* InGaB2N4 [I-42m], -0.8% uniaxial strain along [001]: PBEsol on HSE06 bands + SOC isotropically averaged electron mobility μe at 300 K 568.0 cm²/Vs, electron mobility along the stress direction at 300 K 580.4 cm²/Vs, mean electron mobility transverse to the applied stress at 300 K 561.8 cm²/Vs, direction-averaged hole drift mobility at 300 K 91.83 cm²/Vs, 300 K mobility of holes in the loading direction 90.81 cm²/Vs, μp (⊥ stress, avg., 300 K) 92.34 cm²/Vs
* BeO (beryllium monoxide) [P4₂/mnm]: r²SCAN+D3(BJ) (remark: without LO-TO splitting) maximum zone-center phonon frequency (no LO-TO splitting) 1003 cm-1 [expt.: BeO (bromellite, P63mc): highest zone-centre phonon = 1097 cm⁻¹ (Raman)]
* LiMoOsAl [F4̄3m], +2.4% biaxial strain in the (001) plane: PET-OMat-S (machine-learned potential) min. optical phonon freq. at Γ (imag. as negative) 164.3 cm-1
* NiAuIn [Imma], +3% uniaxial strain along [010]: DFT-r2SCAN largest Ni–ligand distance in the first coordination shell 2.755 Å, mean transverse strain ε_trans -0.988 %
* ordered AlP₀.₅Sb₀.₅ [P3m1], at 2 GPa: PBE0 calculated Eg^dir 1.626 eV
* Mg₃Cd₃Se₂Te₄ [P3m1]: MACE-MPA-0 (machine-learned potential) (remark: without LO-TO splitting) maximum zone-center phonon frequency (no LO-TO splitting) 280 cm-1
* Y₂ZrN₃ [C2/m]: r²SCAN+SOC calculated electronic band gap 0.00 eV
* SiO2 [C2], +1.5% uniaxial strain along [100]: DFT (LDA) total energy per atom referenced to zero strain 0.558 meV/atom, uniaxial normal stress (compression negative) 0.733 GPa